First-principles data

Crystal & Symmetry & Case & Theory & Remark & Result \\
\hline
SiHCl2 adsorbate on the Si termination of TiSi2(111) (C54 structure) with an existing bromine adlayer of 8.8 atoms nm⁻² & - & 1.36 nm² cell & rev-vdW-DF2 & the surface itself rearranges; the layer rearranges into a higher form than its reference, and a lower one may exist; an adsorbed state may be short-lived; the layer has a lower arrangement that the search missed; the search may have missed a lower arrangement of the layer; may include a further rebuilding of the surface; the layer is metastable & d_min(Si_ads-Si_surf) 2.38 Å; longest Cl-Si bond length in the adsorbate 2.06 Å; adsorbate Si–H bond length 1.48 Å \\
a 5-atom Ta cluster on Mo(110) & - & lowest form found, unreacted with the surface & PBEsol & the same calculation in r2SCAN+rVV10 missed its lab check & average adatom–adatom binding energy per atom of the cluster, isolated-adatom reference (positive = attractive) 0.67 eV; single-atom removal energy, referenced to an isolated adatom on the surface 0.62 eV; energy per atom above the bulk-metal reference 0.55 eV; binding energy per atom relative to free atoms (positive = bound) 8.38 eV; E_frag (3 + 2 atoms, fragments adsorbed) 1.16 eV \\
hexagonal InN & - & tin dopant on an indium site, charge +1, no free-carrier scattering, 1e20 defects/cm³ & HSE06 (partly with r²SCAN force constants) + T-matrix and Boltzmann transport & the same calculation in r2SCAN missed its lab check on dopants that give free carriers; the defect's scattering is probably a little low & average phonon-defect scattering rate at 0.5 THz due to force-constant changes only 0.0025 ns⁻¹; average phonon-defect scattering rate at 1 THz due to force-constant changes only 0.040 ns⁻¹; average phonon-defect scattering rate at 1.5 THz due to force-constant changes only 0.20 ns⁻¹; average phonon-defect scattering rate at 2 THz due to force-constant changes only 0.66 ns⁻¹; average phonon-defect scattering rate at 3 THz due to force-constant changes only 7.0 ns⁻¹; average phonon-defect scattering rate at 4 THz due to force-constant changes only 10 ns⁻¹ \\
orthorhombic Lu1 Si1 & Cmcm & - & r²SCAN + Boltzmann transport & this method missed its lab check & electron mean free path in the a direction at 295 K, as the ρλ product over the electron-phonon resistivity 9.12 nm; EMFP at 295 K, ∥ b (ρλ product / phonon-limited resistivity) 10.2 nm; phonon-limited electron mean free path at 295 K along the c axis, calculated as ρλ divided by the phonon-limited resistivity 8.04 nm; current-weighted electron mean free path along the a axis at 295 K 9.18 nm; current-weighted electron mean free path along the b axis at 295 K 10.5 nm; current-weighted electron MFP along c at 295 K 8.76 nm \\
amorphous SiO2 with 4.1×10¹⁴ OH/cm² & - & Mo(CO)6 adsorbed on a full inhibitor layer of acetic acid (bound by AcOH + OH* → C2H3O2* + H2O; 3.4 per nm²), less one molecule per cell,, 1.45 nm² cell & HSE06-D3(BJ)//r²SCAN+rVV10 & not checked against measurements; one patch of a glass that a learned potential made; the slab has a lower form & molecular E_ads, negative for exothermic adsorption -0.65 eV \\
an isolated pair of neutral Fe and I atoms & - & lowest electronic state found, spin-unrestricted & scalar-relativistic Hartree-Fock & unlike r2SCAN's & 2M_S at R = 1.2 Å 1; 2M_S at R = 1.8 Å 5; 2M_S at R = 2 Å 5; 2M_S at R = 2.2 Å 5 \\
amorphous Si3N4 with 4.3 NH2 and 4.3 NH per nm² & - & reaction Ru(tmm)(CO)3 → Ru(tmm)(CO)2* + CO (Ru(tmm)(CO)3 = tricarbonyl(trimethylenemethane)ruthenium) at a full inhibitor layer of butyltrihydroxysilane (bound by Si(nBu)(OH)3 + NH2* → SiC4H11O3* + NH3; 3.4 per nm²), less one molecule per cell,, 1.16 nm² cell, gas at 10 Pa & transition-state theory on rev-vdW-DF2//r²SCAN+rVV10 & not checked against measurements; its edge-sharing tetrahedra may be unusually reactive; one patch of a glass that a learned potential made; the reference layer relaxed to a lower form; the slab has a lower form; with estimated vibrations & log k (base 10, k in s⁻¹) for the surface reaction from the adsorbed state at 250 °C -8.3 \\
H2Se adsorbed on the bare (111) facet of Ir & - & coverage 0.98 per nm², intact & RPBE & at best metastable, as a reacted form is lower in r2SCAN+rVV10 & shortest Se-Ir bond length between adsorbate and surface 2.50 Å \\
Cu2O(100) with a bridging OH density of 5.6 nm⁻², as a model of the native oxide on Cu & - & reaction O-H* + HfCl4 → O-HfCl3* + HCl at a full inhibitor layer of acetylacetone (enol) (bound by Hacac + OH* → C5H7O2* + H2O; 2.8 per nm²), 1.43 nm² cell, gas at 10 Pa & transition-state theory on optB88-vdW//r²SCAN+rVV10 & not checked against measurements; with estimated vibrations & Arrhenius E_a of the reaction from the adsorbed state at 250 °C 1.00 eV; log k (base 10, k in s⁻¹) for the surface reaction from the adsorbed state at 250 °C 2.4; log k_b (base 10, backward reaction, s⁻¹) at 250 °C 11.2; log10 of the reaction probability at 250 °C -10.8 \\
amorphous Al2O3 with 7.2 OH per nm² & - & inhibitor layer of benzenethiol (bound by PhSH + OH* → C6H5S* + H2O), 1.11 nm² cell & r²SCAN+rVV10 & this method missed its lab check on layers' densities and losses; one patch of a glass that a learned potential made; the full layer is unfavourable at 200 °C and 100 Pa; the slab has a lower form & ΔE_rxn per added molecule, 1.8 → 2.7 nm⁻² 0.33 eV; ΔE_rxn per added molecule, 2.7 → 3.6 nm⁻² 0.41 eV \\
antipolar Pbca-Hf0.5Zr0.5O2 with 6.25% of the host cations replaced by aluminum and 1.56% of the oxygen sites left vacant to compensate & - & stress-free, one quasi-random Hf15Zr15Al2O63 cell & LDA & not checked against measurements & pseudocubic lattice parameter, shortest axis 4.954 Å; intermediate pseudocubic lattice parameter 5.009 Å; maximum pseudocubic lattice parameter 5.165 Å \\
NH3(a) + Br(a) → NH2(a) + HBr(a) reaction on the Si-terminated (10-11) slab of hexagonal MoSi2 & - & - & harmonic transition-state theory on rev-vdW-DF2 & this method missed its lab check on barriers & log10(k_rev/s⁻¹) at 300 °C, per site at unit coverages 7.4 \\